Simulation summary

compound & space group & expt. & theory & remark & ΔE$_{f}$ [eV per atom] \\
\hline
CdVO$_{3}$ & I4/mcm, tetragonal & - & PBEsol & doubtful & -1.88 \\
PuS & Pm-3m & PuS (Fm-3m): formation enthalpy -105 kcal/mol, or -2.2766 eV/atom (298 K) & LDA & - & -1.64 \\
BaIrAlO$_{6}$ & P-31c, trigonal & - & SevenNet-0 (machine-learned potential) & - & -1.80 \\
Mg$_{4}$SnO$_{5}$ & I4, tetragonal & - & MACE-MPA-0 (machine-learned potential) & - & -2.36 \\
NbCu$_{4}$ & R-3m, rhombohedral & - & PET-OMat-S (machine-learned potential) & - & 0.14 \\
CdSiN$_{2}$ & R-3m, rhombohedral & - & LDA & doubtful: it includes the strain energy of another functional's geometry & 0.32 \\
CoSnTe & P21/c & - & r2SCAN & - & -0.12 \\
V$_{5}$RhSi$_{2}$ & P-4m2, tetragonal & - & TM & doubtful: it includes the strain energy of another functional's geometry & -0.65 \\
PtCu6In & P-6m2 & - & r2SCAN & - & -0.07 \\
W$_{2}$Pt$_{4}$Ni$_{3}$ & C2/m, monoclinic & - & PET-OMat-S (machine-learned potential) & - & -0.26 \\
Ag$_{4}$CaBi$_{2}$ & C2/m, monoclinic & - & PET-MAD-S 1.6 (machine-learned potential) & - & -0.21 \\
Si$_{6}$C$_{5}$Sn & P3m1, trigonal & - & r2SCAN+rVV10 & - & 0.48 \\
Sb2Ga2P3As & P3m1 & - & r2SCAN+D3(BJ) & doubtful: it includes the strain energy of another functional's geometry & -0.01 \\
Mg$_{5}$Ag$_{6}$Al & Immm, orthorhombic & - & r2SCAN & - & -0.19 \\
Cr$_{4}$AgZnTe$_{8}$ & F-43m, cubic & - & PET-OMat-S (machine-learned potential) & - & -0.26 \\
FeCoNi$_{3}$ & Imm2, orthorhombic & - & HSE06 & doubtful: it includes the strain energy of another functional's geometry & -0.13 \\
Ta$_{2}$W$_{2}$Ir & I4/mmm, tetragonal & - & optB88-vdW & doubtful: it includes the strain energy of another functional's geometry & -0.23 \\
PbLaN & P4/nmm, tetragonal & - & SCAN & doubtful: it includes the strain energy of another functional's geometry & -0.90 \\
Cd5S2SeTe2 & I4mm & - & LDA & - & -0.39 \\
Hg$_{8}$Te$_{3}$Se$_{5}$ & Cm, monoclinic & - & SOGGA & doubtful: it includes the strain energy of another functional's geometry & -0.07 \\
Hg$_{2}$SiTe$_{4}$ & I-42m, tetragonal & - & PBEsol & - & -0.09 \\
InAlSb$_{2}$ & P6$_{3}$mc, hexagonal & - & r2SCAN+D3(BJ) & - & 0.00 \\
W$_{2}$Pt$_{4}$CuNi & P4/nmm, tetragonal & - & PBEsol & - & -0.22 \\
Ru$_{3}$Co & Imm2, orthorhombic & - & SevenNet-0 (machine-learned potential) & doubtful: it relaxed to a cell whose proportions differ from the given one's by over 8% & 0.09 \\